Calculated properties

## hydroxylated m-ZrO2(-111) with 4.5 bridging OH per nm², reaction O-H* + ZnEt2 → O-ZnEt* + C2H6 (first ligand exchange), simulation cell of area 1.33 nm²
r2SCAN+rVV10 results
remark: this method missed its lab check on barriers; a higher saddle may lie on the way; a lower path may exist
activation barrier (from the adsorbed state): 1.06 eV
transition-state energy (relative to the separated reactants): -0.48 eV
reverse barrier (from the adsorbed products): 1.11 eV
overall barrier (largest rise from any state to a later one, desorption included): 1.06 eV

## monoclinic Ga2O3, Au_{Ga} center, charge -1, spin 1/2, on the Ga site with 6 O at a mean 2.00 Å, about C1 symmetry, nucleus: Ga with 6 O at 1.94 to 2.10 Å, 3.16 Å from the atom with the most spin
HSE06 results
remark: the isotropic part lacks core polarization
isotropic ⁶⁹Ga hyperfine coupling a: -20.2 MHz
axial ⁶⁹Ga hyperfine coupling b (A∥ = a + 2b): -0.28 MHz

## single V atom adsorbed on Al(111)
transition-state theory on PBEsol with r2SCAN+rVV10's prefactor results
remark: the same calculation in r2SCAN+rVV10 missed its lab check on barriers; only a scale, as the barrier is under 3 kT
rate per path of hopping in the easiest direction (250 °C): 2.2e+11 s⁻¹
rate per path of hopping in the easiest direction (400 °C): 3.7e+11 s⁻¹

## bare (111) surface of cubic bixbyite Y2O3, surface Y atom (bonded to 5 O, and to 2 O of the adsorbate; 1.1 Å below the adsorbate-free surface's top heavy atom) beside reacted hexafluoroacetylacetone (enol) (split into C5HF6O2 (on Y) and H (on O)), coverage 0.52 × 10¹⁴ cm⁻²
PBEsol ΔSCF on r2SCAN+rVV10 geometries results
remark: its lab check passed, but had no case like this; its calibration, in a metal, may not carry over; other products may be lower; less sure for a transition metal in a compound
core-level Y 3d5/2 binding energy (from the vacuum level of the adsorbate-free surface, calibrated to one measured line): 160.96 eV

## HfN [Fm-3m], Br_{i} center, lowest-energy site, kick-out configuration with Br on the N site, Br coordinated by 4 N and 6 Hf, host N displaced from lattice sites, Br referenced to Br2 gas
r²SCAN results
remark: not checked against measurements; the small cell strains the interstitial, raising its energy
solution energy (without zero-point energy): 10.04 eV
solution energy (with zero-point energy): 10.08 eV

## amorphous In-Ga-Zn oxide (In:Ga:Zn = 3:2:1), O atom (bonded to 3 In and 1 Zn; 3.91 Å from the defect) at an O vacancy holding two H (charge +2; as one H on metal and a hydroxyl; the missing O was bonded to 1 In, 1 Ga and 1 Zn; nearest metals Zn at 1.9 Å, Ga at 1.9 Å, In at 2.3 Å, Ga at 3.3 Å and In at 3.7 Å)
r²SCAN results
remark: not checked against measurements; a learned potential made the glass; without the cell's charged background, about 0.2 eV higher per unit of positive charge; with the core hole its sign may differ
initial-state O 1s binding-energy shift (relative to its element's mean in the defect-free film): -0.07 eV
initial-state O 1s binding-energy shift (relative to the same atom without the defect): 0.12 eV

## C replacing O, plus added F, near the interface of an amorphous HfO2 layer on amorphous InGaZnO4, z = 3.1 Å into amorphous InGaZnO4, with z = 0 at interface 1
HSE06 results
remark: one site in one model; shallow levels aren't counted; includes a wider rearrangement of the stack
stable charge across the gap of amorphous InGaZnO4: 5 e

## MoN [Pnma], B trapped at a vacancy of Mo, B–N coordination number 3, E_f(V_Mo) included, reference states: rhombohedral α-B and elemental Mo
RPBE on rescaled r2SCAN geometries results
remark: not checked against measurements; the defect's cell may have distorted, which slightly raises its energy
solution energy (without zero-point energy): 1.48 eV

## wurtzite InN, Au_{i} center, at Δμ(Au) = -0.94 eV vs. the element
r2SCAN with HSE06 band edges results
remark: an unsure finite-size correction; a lower state may be missing; the defect may not keep this charge in a larger cell; not checked against measurements
formation energy with Fermi level at valence band top (charge +2): 4.30 eV

## single Sb adatom on uncoated GaAs(110)
PBEsol results
remark: not checked against measurements
adsorption energy from the free atom (negative if bound): -2.224 eV

## HfF4(100) with a single extra HfF4 formula unit, added Hf atom (originally bonded to 6 F) carrying 1 NMe2 (the surface has 1 F fewer), cell area 1.52 nm²
r2SCAN+rVV10 results
Bader charge of the Hf atom: 2.74 e
total Bader charge of the ligands: -0.43 e
outward displacement of the Hf atom: 0.04 Å
length of the Hf atom's shortest bond to the surface: 2.08 Å
number of the Hf atom's remaining bonds to the surface: 4

## F-modified a-InGaZnO4 (O → 2 F, 3.4 per nm²), initially bare, recoil ejection of GaF from the surface, kick along the outward normal to the group GaF as a whole with ligands that it shared with its neighbours, which has 2 Ga-O, 2 Ga-F and 1 F-Zn bonds to the surface and whose Ga lies 1.52 Å below the highest atom, 1.16 nm² cell at 0 K
HSE06 on r2SCAN geometries results
remark: not checked against measurements; a learned potential made the glass
frozen-atom removal energy (to take neutral GaF far away with every atom frozen): 9.89 eV

## RuSi [Pm-3m], W hopping between interstitial positions
PBEsol on r2SCAN geometries results
remark: not checked against measurements
migration barrier (in all three dimensions): 1.44 eV
solution energy at the highest saddle (against bulk W): 9.74 eV
energy of the true interstitial above the lowest form, where it takes a host atom's site: 0.97 eV
migration barrier as a true interstitial, never resting on a host atom's site: 0.50 eV

## Ir [Fm-3m], solute Ru on the (111) surface, unreconstructed stepped (332) surface with 12.5 Å wide terraces separated by close-packed, {111}-microfaceted B steps, one Ru every 8.1 Å along the step direction
PBEsol results
remark: the same calculation in r2SCAN+rVV10 missed its lab check
binding energy to the step (from its best terrace site to its best step site, positive if it gathers at steps): 0.13 eV
change in the step energy per length (on moving the Ru from the terrace to the step): -15 meV/Å
log10 of the ratio of its best step site's occupancy to its best terrace site's (dilute Boltzmann estimate at 25 °C): 2.1
log10 of the ratio of its best step site's occupancy to its best terrace site's (dilute Boltzmann estimate at 200 °C): 1.3
log10 of the ratio of its best step site's occupancy to its best terrace site's (dilute Boltzmann estimate at 400 °C): 0.9

## monoclinic HfO2 [P21/c], Ba_{Hf}–F_{O} pair, charge 0, spin 1/2, on the O site with 3 Hf at a mean 2.08 Å, about C1 symmetry, nucleus: F with 2 Hf at 2.06 to 2.19 Å and 1 Ba at 2.40 Å, part of the defect, 4.95 Å from the atom with the most spin
r2SCAN on HSE06 geometries results
remark: this charge is never the stable one; in a test radical the isotropic part was over 25% off the all-electron value
isotropic ¹⁹F hyperfine coupling a: 0.00 MHz
axial ¹⁹F hyperfine coupling b (A∥ = a + 2b): 1.12 MHz

## amorphous In-Ga-Zn oxide (In:Ga:Zn = 1:4:1), O atom (bonded to 3 Ga; 3.47 Å from the defect) at interstitial H (charge -1; as H on metal; nearest metals Ga at 1.7 Å, Zn at 1.9 Å, Zn at 2.6 Å, Ga at 3.1 Å and Ga at 3.3 Å)
r²SCAN results
remark: not checked against measurements; a learned potential made the glass; usually not the lowest form at this charge; without the cell's charged background, about 0.2 eV higher per unit of positive charge; with the core hole its sign may differ
initial-state O 1s binding-energy shift (relative to its element's mean in the defect-free film): 0.62 eV
initial-state O 1s binding-energy shift (relative to the same atom without the defect): 0.04 eV